Computed values

We ran DFT-PBEsol on Cr2Mn3Al (space group P4/mmm) and found that its mean density of states in a window of roughly ±0.2 eV centred on EF is 0.701 states/eV per atom, its arithmetic mean of the Voigt and Reuss shear moduli is 137.7 GPa, its VRH-averaged elastic modulus E is 349.4 GPa, its single-crystal elastic constant C11 is 465.2 GPa, its single-crystal elastic constant C12 is 160.9 GPa and its single-crystal elastic constant C13 is 149.5 GPa.